First-principles data

| compound | space group | theory | result |
|---|---|---|---|
| Ag1 La2 Li1 O2 Se2 | P-4m2 | r2SCAN + spin-orbit coupling | valence spin splitting 0.00 meV; valence spin splitting coefficient α 0.07 eV Å; conduction spin splitting 0.00 meV; conduction spin splitting coefficient α 0.07 eV Å |
| As1 La3 O6 | Cmc21 | r2SCAN + spin-orbit coupling | valence spin splitting 0.00 meV; conduction spin splitting 18 meV |
| C8H12Cl6N6O2Sn | P-1 | r2SCAN + spin-orbit coupling | valence spin splitting 0.00 meV; valence spin splitting coefficient α 0.00 eV Å; conduction spin splitting 0.00 meV; conduction spin splitting coefficient α 0.00 eV Å |
| C6H4Cu2N2S2 | Ama2 | r2SCAN + spin-orbit coupling | valence spin splitting 0.00 meV; conduction spin splitting 0.00 meV |
| As2 Ga2 O1 Rb2 | C2/m | r2SCAN + spin-orbit coupling | valence spin splitting 0.00 meV; valence spin splitting coefficient α 0.00 eV Å; conduction spin splitting 0.00 meV; conduction spin splitting coefficient α 0.00 eV Å |
| Ag2 Ge1 In2 S6 | Cc | r2SCAN + spin-orbit coupling | valence spin splitting 0.00 meV; conduction spin splitting 0.00 meV |
| Cu2 Hf1 S2 Se1 | C2/m | r2SCAN + spin-orbit coupling | valence spin splitting 0.00 meV; valence spin splitting coefficient α 0.00 eV Å; conduction spin splitting 0.00 meV; conduction spin splitting coefficient α 0.00 eV Å |
| Ca1 Lu2 S4 | Pnma | r2SCAN + spin-orbit coupling | valence spin splitting 0.00 meV; valence spin splitting coefficient α 0.00 eV Å; conduction spin splitting 0.00 meV; conduction spin splitting coefficient α 0.00 eV Å |
| C16H16O4S | P-1 | r2SCAN + spin-orbit coupling | valence spin splitting 0.00 meV; valence spin splitting coefficient α 0.00 eV Å; conduction spin splitting 0.00 meV; conduction spin splitting coefficient α 0.00 eV Å |
| CH3KO4S | P21/c | r2SCAN + spin-orbit coupling | valence spin splitting 0.00 meV; valence spin splitting coefficient α 0.00 eV Å; conduction spin splitting 0.00 meV; conduction spin splitting coefficient α 0.00 eV Å |
| Ca1 O6 Te2 Zn1 | C2/c | r2SCAN + spin-orbit coupling | valence spin splitting 0.00 meV; valence spin splitting coefficient α 0.00 eV Å; conduction spin splitting 0.00 meV; conduction spin splitting coefficient α 0.00 eV Å |
| C6H8N2O2S2 | P21/c | r2SCAN + spin-orbit coupling | valence spin splitting 0.00 meV; valence spin splitting coefficient α 0.00 eV Å; conduction spin splitting 0.00 meV; conduction spin splitting coefficient α 0.00 eV Å |
| C4H14Cl2N2Pd | P21/c | r2SCAN + spin-orbit coupling | valence spin splitting 0.00 meV; valence spin splitting coefficient α 0.00 eV Å; conduction spin splitting 0.00 meV; conduction spin splitting coefficient α 0.00 eV Å |
| Ag1 S2 Sc1 | R-3m | r2SCAN + spin-orbit coupling | valence spin splitting 0.00 meV; valence spin splitting coefficient α 0.00 eV Å; conduction spin splitting 0.00 meV; conduction spin splitting coefficient α 0.00 eV Å |
| Mg1 Se14 Si2 Y6 | P3 | r2SCAN + spin-orbit coupling | valence spin splitting 32 meV; valence spin splitting coefficient α 0.29 eV Å; conduction spin splitting 0.00 meV |
| C14H10Li2O6 | P21/c | r2SCAN + spin-orbit coupling | valence spin splitting 0.00 meV; valence spin splitting coefficient α 0.00 eV Å; conduction spin splitting 0.00 meV; conduction spin splitting coefficient α 0.00 eV Å |
| Ca1 Hg1 O7 P2 | P-1 | r2SCAN + spin-orbit coupling | valence spin splitting 0.00 meV; valence spin splitting coefficient α 0.00 eV Å; conduction spin splitting 0.00 meV; conduction spin splitting coefficient α 0.00 eV Å |
| TlYSnBr6 | P-31c | r2SCAN + spin-orbit coupling | valence spin splitting 0.00 meV; valence spin splitting coefficient α 0.00 eV Å; conduction spin splitting 0.00 meV; conduction spin splitting coefficient α 0.00 eV Å |
| H1 P1 Rb2 | Pnma | r2SCAN + spin-orbit coupling | valence spin splitting 0.00 meV; valence spin splitting coefficient α 0.00 eV Å; conduction spin splitting 0.00 meV; conduction spin splitting coefficient α 0.00 eV Å |
| InAlCl6 | C2 | r2SCAN + spin-orbit coupling | valence spin splitting 12 meV; valence spin splitting coefficient α 0.07 eV Å; conduction spin splitting 0.00 meV |
| C9H6BrClO | P21/c | r2SCAN + spin-orbit coupling | valence spin splitting 0.00 meV; valence spin splitting coefficient α 0.00 eV Å; conduction spin splitting 0.00 meV; conduction spin splitting coefficient α 0.00 eV Å |
| Sc3 Te6 Y1 | P21/m | r2SCAN + spin-orbit coupling | valence spin splitting 0.00 meV; valence spin splitting coefficient α 0.00 eV Å; conduction spin splitting 0.00 meV; conduction spin splitting coefficient α 0.00 eV Å |
| Pa1 Pd1 Se3 Tl1 | Cmcm | r2SCAN + spin-orbit coupling | valence spin splitting 0.00 meV; valence spin splitting coefficient α 0.00 eV Å; conduction spin splitting 0.00 meV; conduction spin splitting coefficient α 0.00 eV Å |
| Al1 As2 Cs3 | P21/c | r2SCAN + spin-orbit coupling | valence spin splitting 0.00 meV; valence spin splitting coefficient α 0.00 eV Å; conduction spin splitting 0.00 meV; conduction spin splitting coefficient α 0.00 eV Å |
| Ca1 Cl4 Cu1 K1 | P21/m | r2SCAN + spin-orbit coupling | valence spin splitting 0.00 meV; valence spin splitting coefficient α 0.00 eV Å; conduction spin splitting 0.00 meV; conduction spin splitting coefficient α 0.00 eV Å |
| InZrTaO6 | P-31c | r2SCAN + spin-orbit coupling | valence spin splitting 0.00 meV; valence spin splitting coefficient α 0.00 eV Å; conduction spin splitting 0.00 meV; conduction spin splitting coefficient α 0.00 eV Å |
| C12H7Br2N | P21 | r2SCAN + spin-orbit coupling | valence spin splitting 3 meV; conduction spin splitting 0.00 meV |
| CsLaCdS3 | Cmcm | r2SCAN + spin-orbit coupling | valence spin splitting 0.00 meV; valence spin splitting coefficient α 0.00 eV Å; conduction spin splitting 0.00 meV; conduction spin splitting coefficient α 0.00 eV Å |
| Hf1 O8 P2 Rb2 | P-3 | r2SCAN + spin-orbit coupling | valence spin splitting 0.00 meV; valence spin splitting coefficient α 0.00 eV Å; conduction spin splitting 0.00 meV; conduction spin splitting coefficient α 0.00 eV Å |
| C15H9NO3 | P21 | r2SCAN + spin-orbit coupling | valence spin splitting 0.00 meV; conduction spin splitting 0.00 meV |
| H1 O2 Rh1 | Pmn21 | r2SCAN + spin-orbit coupling | valence spin splitting 0.00 meV; conduction spin splitting 4 meV |
| Cr1 F1 Li1 O3 | C2/m | r2SCAN + spin-orbit coupling | valence spin splitting 0.00 meV; valence spin splitting coefficient α 0.00 eV Å; conduction spin splitting 0.00 meV; conduction spin splitting coefficient α 0.00 eV Å |